Simulation summary

Crystal  Case  Functional  Piezoelectrically stiffened longitudinal sound velocity along the c axis [km s⁻¹]
In-doped wurtzite AlN (8.33% of cations replaced), dopants in full columns along [0001]  no external stress, supercell composition Al$_{44}$In$_{4}$N$_{48}$  r2SCAN+rVV10  10.35